{"formula": "isolated slab with 8 metal-atom layers built from bulk ferroelectric Pca21 ZrO2 in the (110) orientation", "case": "c as the polar axis, biaxial strain of +3%, no adsorbates", "xc": "r2SCAN+rVV10", "remark": "not checked against measurements", "bulk in-plane stress parallel to the 5.24 Å cell axis at the film's strain (negative if compressive) [GPa]": 11.78, "yy component of the bulk stress tensor at equal strain (x along the 5.24 Å cell vector, z along the film normal, positive for tension) [GPa]": 9.80, "σ_12 magnitude for bulk material strained to match the film (axis 1 along the 5.24 Å cell edge, axis 2 in-plane) [GPa]": 0.02, "longitudinal surface stress along the 5.24 Å edge of the surface cell (negative if compressive) [N/m]": -2.41, "surface stress τ transverse to the 5.24 Å unit-cell edge (τ > 0 tensile) [N/m]": 0.77, "abs. shear surface stress (along the 5.24 Å cell axis) [N/m]": 0.01}